Calculated properties

tetragonal Li2CN2 (No. 139), +1% biaxial strain in the (001) plane, other dimensions held | PBEsol | mean electron effective mass 0.75 m_e